Computed values

1. oxygen interstitial close to the amorphous Hf0.5Zr0.5O2/amorphous SiO2 interface, 4.0 Å inside amorphous Hf0.5Zr0.5O2 from interface 1, 3×Hf + 1×O bonding in charge state +2, 1×Hf + 1×Si in charge state -2: DFT (r2SCAN) (remark: one site in one model; shallow levels aren't counted; includes a wider rearrangement of the stack; a charge that is stable in HSE06 wasn't tried in r2SCAN; the defect moves or rebonds away from this site; its depth differs with its charge) equilibrium charge state for E_F = E_VBM of a-Hf0.5Zr0.5O2 0.00 e, stable charge state at the CBM of amorphous Hf0.5Zr0.5O2 -2 e